Calculated properties

Q: What does r2SCAN give for an O atom (bonded to 2 In and 1 Zn; to 2 In and 2 Zn without the defect; 2.58 Å from the defect) at an O vacancy with one H 2.1 Å away (charge -1; as H on metal; the missing O was bonded to 3 In; the metals nearest to the vacant site are In at 1.7 Å, In at 1.8 Å, In at 2.2 Å, In at 3.6 Å and In at 3.9 Å) in amorphous In-Zn oxide (In:Zn = 5:1) (remark: such values missed their lab check; a learned potential made the glass; the structure isn't a minimum in HSE06; metals trap two of the electrons, and in HSE06 such forms are almost never as stable as charge +1)?
A: The oxygen-17 quadrupolar coupling C_Q is 5.23 MHz and the asymmetry parameter η of the electric field gradient tensor is 0.34.

Task: estimate the r2SCAN result for an O atom (bonded to 1 In and 3 Zn; 3.96 Å from the defect) at interstitial H (charge +1; as a hydroxyl; nearest metals Zn at 2.4 Å, Zn at 2.4 Å, Zn at 2.5 Å, Zn at 2.6 Å and In at 2.6 Å) in a-InZnO (In:Zn = 1:2) (remark: such values missed their lab check; a learned potential made the glass).
Answer: oxygen-17 quadrupolar coupling C_Q -1.82 MHz and asymmetry parameter η of the electric field gradient tensor 0.82

Task: estimate the LAK on r²SCAN geometries result for an O atom (bonded to 4 Ga; 2.54 Å from the defect) at an O vacancy holding two H (charge 0; as two H on metals; the missing O was bonded to 1 In, 2 Ga and 1 Zn; nearest metals Ga at 2.0 Å, Ga at 2.2 Å, In at 2.3 Å, Zn at 2.8 Å and Ga at 3.4 Å) in amorphous mixed oxide of indium, gallium and zinc in the atomic proportions 2:3:1 (remark: such values missed their lab check; a learned potential made the glass).
Answer: oxygen-17 quadrupolar coupling C_Q 3.47 MHz

Q: What does r²SCAN with semicore states give for an O atom (bonded to 4 Zn at 1.89 to 2.10 Å) in a-GaZnO (Ga:Zn = 1:2) (defect-free, quenched sample 6) (remark: such values missed their lab check; a learned potential made the glass)?
A: The oxygen-17 quadrupolar coupling C_Q is 2.86 MHz.